Simulation summary

Zn at the Σ13 (431)[-111] symmetric tilt grain boundary in bcc Mo, areal solute density 1/1.01 nm⁻² by PBEsol (remark: the same calculation in r2SCAN missed its lab check) → segregation energy from a substitutional site in bulk Mo (negative if bound) (most stable site) -0.38 eV